{"compound": "Sc3In3AlN7", "space_group": "R3m", "method": "LAK", "remark": "doubtful: it includes the strain energy of another functional's geometry", "E_f [eV atom⁻¹]": -1.00}